First-principles data

r2SCAN+rVV10 predicts that the reaction Se-Se + HF → Se-F + H-Se of one molecule with one Se-Se bond in GeSe₂ in the amorphous state (reaction at the bond whose TS lies lowest of those examined) (remark: barely checked against measurements; a learned potential made the glass; probably about 0.2 eV too low, to judge by coupled cluster on molecules) has an ETS − E(lowest state of the molecule beside the bond) of 1.42 eV. r²SCAN predicts that an O atom (bonded to 1 In, 1 Ga and 1 Zn; 3.54 Å from the defect) at interstitial H (charge -1; as H on metal; nearest metals Zn at 1.6 Å, In at 1.8 Å, Zn at 3.0 Å, Ga at 3.2 Å and In at 3.3 Å) in a-InGaZnO₄ model prepared by cooling at 270 K/ps (remark: such values missed their lab check; a learned potential made the glass; usually not the lowest form at this charge; includes a lasting rearrangement of the glass) has a ¹⁷O quadrupole coupling constant (C_Q) of 4.25 MHz and an EFG tensor asymmetry of 0.38. LC-ωPBE-D3(BJ)/SMD//B3LYP-D4 with no outer waters gives the aqueous conversion of [Cu(C6H12NO4)(H2O)] (roughly tetrahedral, singlet, ligand bound by 1 alcohol OH, 1 amine N and 1 carboxyl O, protonated at alcohol O and coordinated alcohol O) to [Cu(C6H12NO4)] (seesaw, singlet, ligand bound by 2 alcohol OH, 1 amine N and 1 carboxyl O, protonated at coordinated alcohol O ×2) (balanced by liquid water; ligand, in any protonation state: bicinate) (remark: not checked against measurements) a ΔG° at 25 °C of 13.7 kJ/mol. HSE06 on r2SCAN+rVV10 geometries gives V_O point defect at the 180° DW on (100) in o-Hf₀.₅Zr₀.₅O₂ (Pca2_1) (unchanged tetragonal pattern, no offset of the polar layers, alternating (001) cation layers, defect of charge +2 at (0.25, 0.75, 0.25) in the nonpolar parent's unit cell, 3-coordinated O site, one defect per 51 Å² of domain wall) (remark: not checked against measurements; the defect changes its form as the wall passes; the periodic cell distorts the wall's potential step; uncorrected for its images' field, which can attract the wall) an absolute difference in defect energy between the two domains of 0.049 eV.